DFT results

rev-vdW-DF2 gives the surface reaction CH3CH(CH3)O_ads → CH3C(CH3)O_ads + H_ads on TiN(100), N/Ti termination (remark: not checked against measurements) a reaction energy (each species adsorbed separately) of 1.31 eV.
HSE06-D3(BJ)//r2SCAN+rVV10 with a CCSD(T) cluster correction predicts that the reaction O-SiHMe2* + H → O-SiMe2* + H2 (hydrogen abstraction by a radical; following O-H* + SiH2Me2 → O-SiHMe2* + H2; the grafted Si is bonded to one O of the surface) on low-cristobalite SiO2(101) carrying 4.9 single (Q³) SiOH groups per 100 Å² (calculated in a cell of 1.63 square nanometers) (remark: not checked against measurements) has a reaction energy (from the separated reactants to the separated products) of -0.41 eV, a reaction energy (from the separated reactants to the adsorbed products, before desorption) of -0.45 eV and a desorption energy of the gaseous product of 0.04 eV.
RPBE//rev-vdW-DF2 gives the reaction Al(N(CH3)2)2(Me-amd)* → Al(N(CH3)2)2* + Me-amd* on Al/Ni-terminated NiAl(110) (Me-amd: N,N'-dimethylacetamidinate) (remark: this method puts whole depositions too far uphill) a reaction energy (each species adsorbed separately) of -0.19 eV.
optB88-vdW//rev-vdW-DF2 gives splitting of Co(CH2CCH2)(CO)2* into co-products Co(CO)2* and CH2CCH2* on the (0001) face of cobalt (remark: this method puts whole depositions too far uphill; the program warned about an electronic state) a reaction energy (each species adsorbed separately) of 0.15 eV.
ωB97M-V//r2SCAN+rVV10 gives the reaction HfCl3* → HfCl2* + Cl* (further dissociation; following HfCl4 → HfCl3* + Cl*; the grafted Hf is bonded to three N of the surface) on β-Si3N4(0001), bare (cell cross-section 1.50 nm² parallel to the surface) (remark: not checked against measurements) a reaction energy of 0.45 eV.
r2SCAN+rVV10 predicts that the reaction Si-CH3 + HF → Si-F + CH4 of one molecule with one Si-CH3 bond in amorphous carbon-doped silicon oxide (SiCOH) with a methyl/Si molar ratio of unity (represented by Si22C22O33H66) (attack at the Si of one SiO2C2 unit, 1.85 Å bond picked for low saddle-point energy, leaving C attached to 3 H and 1 Si at 111°, 111° and 113° to this bond) (remark: this method missed its lab check on reaction energies; the glass is a bond-switching model) has a reaction energy (from the free gas and the empty glass, with the by-product removed to the gas, negative if favourable) of -1.64 eV.
rev-vdW-DF2 predicts that the Rh(CH2CCH2)(CO)2* → Rh(CO)2* + CH2CCH2* step on Si-terminated RhSi(011), MnP prototype, with b < a < c (remark: this method puts whole depositions too far uphill) has a reaction energy (each species adsorbed separately) of 0.08 eV.
r2SCAN+rVV10 predicts that the reaction O-H* + CoCp(CO)2 → O-Co(CO)2* + CpH (CoCp(CO)2 = dicarbonyl(cyclopentadienyl)cobalt) on Cu2O(100) with 5.6 bridging OH per 100 Å² (model for the native oxide on copper) (cell footprint 1.43 nm²) (remark: not checked against measurements; a structure isn't fully relaxed) has a reaction energy (from the separated reactants to the separated products) of 1.09 eV and a desorption energy of the gaseous product of 0.86 eV.
optB88-vdW//rev-vdW-DF2 predicts that CH2CCCHCHCH* + O* -> CH2CCCHCHC* + OH* on Rh (211) (remark: not checked against measurements) has a reaction energy (each species adsorbed separately) of -0.38 eV.
optB88-vdW//r2SCAN+rVV10 gives the reaction [I]* + HfCl4 → Cl* + [I]HfCl3 at a full inhibitor layer of iodoethane (bound by EtI → C2H5* + I*; 2.7 per nm²) on bare Cu(111) surface (cell footprint 1.48 nm²) (remark: not checked against measurements) a reaction energy (from the separated reactants to the separated products) of 0.97 eV.
optB88-vdW//rev-vdW-DF2 gives the elementary step Ru(PF3)5* → Ru(PF3)4* + PF3* on Ru(0001) at an N precoverage of 3.8 nm⁻² (1.59 nm² of surface per periodic cell) (remark: this method puts whole depositions too far uphill; an adsorbed state may be short-lived) a reaction energy (each species adsorbed separately) of -1.90 eV.
r2SCAN+rVV10//rev-vdW-DF2 predicts that the reaction WH2Cp2* → WH2(cyclo[CCHCHCHCH])(Cp)* + H* on W(110) (remark: this method puts whole depositions too far uphill) has a reaction energy (each species adsorbed separately) of -0.90 eV.
HSE06-D3(BJ)//r2SCAN+rVV10 with a ωB97M-V cluster correction gives the etch step (*Si)(*SiF)2SiF + H(g) → (*SiF)2SiHF + *Si• (H• breaking the Si-Si back bond) on Si(110) with a single fluorine atom chemisorbed on each first-layer silicon atom (computational cell spanning 1.25 nm² in the surface plane) (remark: not checked against measurements) a reaction energy (from the separated reactants to the product) of -0.93 eV.
rev-vdW-DF2 predicts that the reaction Al(CH2CHCH2)(C2H5)* → Al(CH2CHCH2)* + C2H5* on Al/Co-terminated CoAl(110) (remark: this method puts whole depositions too far uphill) has a reaction energy (each species adsorbed separately) of 0.18 eV.
RPBE//rev-vdW-DF2 gives conversion of the ring species cyclo[C(CH3)CH2CH2CH2CH]* to cyclo[C(CH3)CH2CH2CHCH]* with release of H* onto Ir(111) (remark: not checked against measurements) a reaction energy (each species adsorbed separately) of -0.23 eV.
r2SCAN+rVV10//rev-vdW-DF2 gives the elementary step cyclo[C(CH2)CHCHCHCH]* → cyclo[C(CH2)CCHCHCH]* + H* on the Al/Sc-terminated Al3Sc(111) surface (remark: not checked against measurements) a reaction energy (each species adsorbed separately) of 0.01 eV.
RPBE//rev-vdW-DF2 predicts that the surface reaction AlH(CH3)I* → Al(CH3)I* + H* on the Al-terminated γ-TiAl(110) surface (remark: this method puts whole depositions too far uphill) has a reaction energy (each species adsorbed separately) of -0.42 eV.
RPBE//rev-vdW-DF2 gives the decomposition of adsorbed SiCl2N(CH3)2 to adsorbed SiClN(CH3)2 and adsorbed Cl on the silicon-terminated (10-11) face of hexagonal MoSi2 (remark: not checked against measurements) a reaction energy (each species adsorbed separately) of -0.46 eV.
rev-vdW-DF2 gives AlH(CH3)* → AlH* + CH3* on Al-terminated Al3Ta(110) (remark: this method puts whole depositions too far uphill) a reaction energy (each species adsorbed separately) of 0.71 eV.
HSE06-D3(BJ)//r2SCAN+rVV10 gives the ligand transfer F* + AlCl(CH3)2 → CH3* + AlFCl(CH3), which hands CH3 to a top Ga atom (originally bonded to 3 F and 2 O; already with 1 CH3 in place of as many F) on fluorinated β-Ga2O3 (010) surface with an F coverage of 11.6 nm⁻² (simulation cell with a 1.37 nm² cross-section parallel to the surface) (remark: not checked against measurements; the ligand ends on another atom; the surface is metastable, as it has a lower form) a reaction energy (from the separated reactants to the separated products) of -1.28 eV.
rev-vdW-DF2 on r2SCAN+rVV10 geometries predicts that the reaction Ta-O + NH3 → Ta-NH2 + H-O of one molecule with one Ta-O bond in amorphous Ta2O5 network (one bond selected for low ETS, r = 2.04 Å, CN(attacked Ta) = 6 O, CN(leaving O) = 2 Ta, θ(Ta–O–Ta) = 110°) (remark: the same calculation in r2SCAN+rVV10 missed its lab check on reaction energies; a learned potential made the glass; other bonds change too; the search is unsure in glasses with a metal; the attacked bond doesn't fully break) has a reaction energy (from the free gas and the empty glass, negative if favourable) of 0.15 eV.
optB88-vdW//rev-vdW-DF2 gives SiH2OCH3* → CH3O* + SiH2* on Si-terminated TaSi2(10-12) (remark: not checked against measurements; the surface itself rearranges) a reaction energy (each species adsorbed separately) of -0.08 eV.
r2SCAN+rVV10//rev-vdW-DF2 gives the HCl* + O* → OH* + Cl* step on the Si-terminated (110) facet of Mo5Si3 (remark: not checked against measurements) a reaction energy (each species adsorbed separately) of -1.30 eV.
RPBE//rev-vdW-DF2 gives the reaction Ta(N(CH3)2)3N* + H* → Ta(N(CH3)2)2N* + HN(CH3)2* on N-terminated ε-TaN(10-11) (remark: this method puts whole depositions too far uphill) a reaction energy (each species adsorbed separately) of -0.33 eV.